Calculated properties

compound & case & method & binding energy of the Ir 4f7/2 photoemission line (zero at the Fermi level, calibrated using one measured line) [eV] & ΔBE(Ir 4f7/2) vs. the substrate peak [eV] \\
\hline
Ir(111)-(2×2) with 0.25 ML of O in fcc sites & surface Ir atom (bonded to 9 Ir, and to N of the adsorbate; 1.0 Å below the adsorbate-free surface's top heavy atom) beside intact adsorbed NO, areal coverage of 0.98 per square nanometer & RPBE ΔSCF on r2SCAN+rVV10 geometries & 61.59 & 0.78 \\